First-principles data

LuZnGaO4 [R3m] | HSE06 hybrid DFT | min[E_CB2(k) − E_CB1(k)] for k near the CBM (HSE06, up to 5 eV): 2.64 eV
K2 O4 U1 [I4/mmm, no. 139] | r2SCAN meta-GGA | E_form: -2.85 eV atom⁻¹; vs observed: formation enthalpy = -1920.7 kJ/mol (298.15 K, solution calorimetry)
Cu2 Hg1 Se1 Si1 Te3 [Cm, no. 8] | r2SCAN meta-GGA | G: 24 GPa | modulus of elasticity: 63 GPa
As3 Ca3 Ga1 [Pnma, no. 62] | r²SCANh | calculated minimum vertical gap between the valence and conduction bands: 1.18 eV | calculated band gap with SOC: 1.12 eV | density: 4.01 g/cc | decomposition energy (negative if stable): -37 meV/atom; vs observed: density = 4.02 g/cm³ (orthorhombic, calculated from X-ray cell)